First-principles data

Compound & Space group & System & Functional & ΔE vs. the undeformed cell [meV atom⁻¹] & Average in-plane stress (σ$_{xx}$ + σ$_{yy}$)/2 (tensile > 0) [GPa] \\
\hline
ordered Cd$_{0.25}$Zn$_{0.75}$S & Amm2, No. 38 & -1.6% biaxial strain in the (001) plane & Stillinger-Weber (force field) & 3.849 & -1.815 \\